When a free-standing (100) slab, 0.72 nm thick, of NiSi$_{2}$ (Fm$\bar{3}$m) (5 atomic layers, Si-terminated on both sides, T = 300 K, transport along [001]) is calculated with r²SCAN (remark: not checked against measurements), the Sharvin conductance per unit width is 9.66 G₀/nm, the ballistic conductance per unit area is 1.04 ×10¹⁵ S/m², the ballistic G/A as a fraction of the bulk value is 2.00 and the ratio of electrical conductivity to that of the bulk for a common constant relaxation time is 2.37. When MoOF$_{4}$* dissociation to MoOF$_{3}$* + F* at the (111) surface of molybdenum is calculated with rev-vdW-DF2 (remark: this method puts whole depositions too far uphill), the ΔE$_{r}$ (each adsorbed species calculated separately) is -1.12 eV.